Simulation summary

| crystal | system | theory | remark | activation barrier for diffusion [eV] |
|---|---|---|---|---|
| an extra S atom in amorphous WSi2 | in one cell, at the highest saddle of the easiest endless path, with nearby atoms Si 2.17, W 2.36, W 2.37, Si 2.45, W 2.78 Å away, without zero-point energy | RPBE on rescaled r2SCAN geometries | not checked against measurements; a most stable site has a host atom moved to another place, and a lower one may have been missed; for H in metallic glasses such barriers are mostly above the measured ones; a learned potential made the glass | 2.80 |
| added chlorine atom in amorphous Ru80P20 | zero-point energy omitted, average of the model structures | r²SCAN | not checked against measurements; a most stable site has a host atom moved to another place, and a lower one may have been missed; a site's energy may be too low, if the glass itself settled; for H in metallic glasses such barriers are mostly above the measured ones; a learned potential made the glass | 2.36 |